When Al₂Se₂Te (Immm, no. 71) is calculated with PBEsol, the electronic DOS in a window of about ±0.4 eV centered on the Fermi energy is 0.318 states/eV per atom, the Hill shear modulus is 30.27 GPa, the VRH Young's modulus is 75.72 GPa, the Poisson's ratio from the Hill-averaged bulk and shear moduli is 0.251, the longitudinal wave speed cL in a polycrystal is 4.360 km/s and the polycrystalline transverse sound velocity is 2.515 km/s.
When Ag₉ZnAl₂ (P4/mmm, no. 123) is calculated with LDA, the electronic DOS in a window of about ±0.4 eV centered on the Fermi energy is 0.291 states/eV per atom.
When the neutral point defect V_Mo (site 3 of 3) in W₂Mo₃AlN₆ (P3m1, no. 156) (48-atom cell) is calculated with PBEsol, the electronic DOS in a window of about ±0.4 eV centered on the Fermi energy is 0.549 states/eV per atom.
We ran optPBE-vdW on Y₃PdAg₂ (P3̄m1, no. 164) and found that its electronic DOS in a window of about ±0.4 eV centered on the Fermi energy is 0.740 states/eV per atom.
When the point defect S_C in CV₂ (P3̄m1, no. 164) (1 in 9) is calculated with HSE06, the electronic DOS in a window of about ±0.4 eV centered on the Fermi energy is 0.390 states/eV per atom.
We ran PBEsol on the neutral point defect Pd_Ge in Pd₄Ge (Cmmm, no. 65) (30-atom cell) and found that its electronic DOS in a window of about ±0.4 eV centered on the Fermi energy is 0.663 states/eV per atom.
We ran PBEsol on the neutral point defect Pb_Na in NaIrPb₂O₆ (R3, no. 146) (40-atom cell) and found that its electronic DOS in a window of about ±0.4 eV centered on the Fermi energy is 0.371 states/eV per atom.
When the point defect B_N (site 1 of 2) in Zr₇C₃N₄ (C2/m, no. 12) (1 in 12) is calculated with r2SCAN, the electronic DOS in a window of about ±0.4 eV centered on the Fermi energy is 0.238 states/eV per atom.
We ran r2SCAN on NbMo4Pt2Cu (P-4m2) and found that its electronic DOS in a window of about ±0.4 eV centered on the Fermi energy is 0.723 states/eV per atom.
When the point defect B_Al in CsCl-type cobalt aluminide (12.5% B) is calculated with WC (remark: doubtful: the k-mesh, or the interpolation on it, may be too coarse), the electronic DOS in a window of about ±0.4 eV centered on the Fermi energy is 0.499 states/eV per atom.
When the point defect S_B in Mn₅B₂Ge (Fmmm, no. 69) (1 in 8) is calculated with HSE06 (remark: doubtful: it relaxed to a cell whose proportions differ from the given one's by over 8%), the electronic DOS in a window of about ±0.4 eV centered on the Fermi energy is 0.320 states/eV per atom, the spin polarization near the Fermi level is -20.29 %, the M_tot per cell is 79.55 Bohr magnetons and the largest atomic spin magnetic moment is 4.129 Bohr magnetons.
When the point defect Cu_Mg in Mg₂ScPd₂ (P3̄m1, no. 164) (1 in 12) is calculated with r2SCAN, the electronic DOS in a window of about ±0.4 eV centered on the Fermi energy is 0.510 states/eV per atom.